Simulation summary

Compound, Method, Work of interfacial separation [J/m^2], Shortest film–substrate distance [angstrom], Interface dipole (ID) [eV]
Ge4As2Te7(0001) [R-3m]/In4Sn3O12(001) [P-1] interface, r²SCAN+rVV10, 0.44, 2.66, -0.70